First-principles data

DFT (r2SCAN) run on thortveitite (Sc2Si2O7), face: (0 1 0) finished: {010} Wulff area fraction = 4 %